A nanosheet of Se7 Te1 W4 was studied in PBE (remark: doubtful), where its E_vac − E_CBM equals 3.32 eV.
A (100) slab of Bi2 O1 Sr4 (I4/mmm) (10.1 Å film) was studied in PBEsol, where its E_vac − E_CBM equals 1.85 eV.
The (110) surface of Al2PAs (Pmn21) (13.6 Å film) was studied in r²SCAN, where its E_vac − E_CBM equals 3.79 eV.
A (112̄0) slab of Mg1 Pb1 S1 Se1 (R3m) (8.1 Å film) was studied in revPBE, where its E_vac − E_CBM equals 3.08 eV.
A slab cut parallel to the (0001) plane of carbon dioxide (about 8 Å thick, with S for the outermost O) was studied in PBEsol (remark: doubtful), where its E_vac − E_CBM equals 3.61 eV.
Within HSE06@PBE, a (100) slab of zirconium oxide (P4₂/nmc) (10.8 Å film) is found to have an E_vac − E_CBM of 1.60 eV. When ZrO2 (phase not stated) is measured, the electron affinity is 2.4 eV.
Within HSE06, a (010) slab of Pb4 Se5 Sn1 (R3̄m) (4.3 Å film) is found to have an E_vac − E_CBM of 3.12 eV.
A (112̄0) slab of S1 Se1 Te1 Zn3 (P3m1) (4.0 Å film) was studied in PBE+D3(BJ), where its E_vac − E_CBM equals 2.85 eV.
Within HSE06@PBE, the (110) surface of zinc-blende CdSe (F-43m) (6.5 Å film) is found to have an E_vac − E_CBM of 3.97 eV. In experiments on CdSe (hexagonal, P63mc), the electron affinity is 4.95 eV.
Within PBEsol, a (001) slab of anhydrite-type NaO₄Cl (3.6 Å film) is found to have an E_vac − E_CBM of 1.91 eV.
Within PBE, a (100) slab of La2 S5 Sn1 (Pbam) (11.9 Å film) is found to have an E_vac − E_CBM of 5.48 eV.
Within LDA, a nanosheet of lead dibromide (R3̄m) (2 layers) is found to have an E_vac − E_CBM of 4.70 eV.
Within PBE, a (112̄0) slab of Pb1 S1 Se1 Sn1 (R3m) (4.3 Å film) is found to have an E_vac − E_CBM of 3.30 eV.
Within HSE06@PBE, a (112̄0) slab of Si3 Sn1 (R3m) (6.0 Å film, hydrogen-capped) is found to have an E_vac − E_CBM of 3.09 eV.
The (110) surface of GaAlN2 (P4/mmm) (6.2 Å film) was studied in HSE06@PBE, where its E_vac − E_CBM equals 3.46 eV.
A nanosheet of Ga1 In5 Se2 Te4 was studied in PBE, where its E_vac − E_CBM equals 3.89 eV.
Within rev-vdW-DF2, a nanosheet of Bi2 Se1 Te2 (R3m) (2 layers) (remark: doubtful) is found to have an E_vac − E_CBM of 5.35 eV.
A (112̄0) slab of Mg2 S1 Se1 (R3m) (6.1 Å film) was studied in PBE, where its E_vac − E_CBM equals 3.32 eV.
Within PBE+D3(BJ), a sheet of W2MoS5Te (Cm) (1 layer) (remark: doubtful) is found to have an E_vac − E_CBM of 4.06 eV.
A (100) slab of low cristobalite (silicon dioxide) (7.6 Å film) was studied in PBE, where its E_vac − E_CBM equals 2.37 eV. When SiO2 (amorphous) is measured, the electron affinity is 0.9 eV (298 K).
A (010) slab of Cd2 Hg3 S3 Te3 Zn1 (Cm) (13.0 Å film) was studied in r²SCAN, where its E_vac − E_CBM equals 4.68 eV.
Within PBEsol, a (100) slab of Nb1 O5 Ta1 (Pmn2₁) (3.8 Å film) is found to have an E_vac − E_CBM of 3.84 eV.
The (110) surface of zinc-blende GaAs (F-43m) (4.1 Å film) was studied in HSE06@PBE, where its E_vac − E_CBM equals 3.48 eV. When the (110) surface of GaAs (F-43m) is measured, the electron affinity is 4.07 eV (single crystal, (110) face, photoelectric threshold minus gap).
Within HSE06@PBE, the (0001) surface of β-Si3N4 (P63/m) (7.3 Å film) is found to have an E_vac − E_CBM of 3.32 eV. In experiments on Si3N4 (amorphous), the electron affinity is 2.1 eV.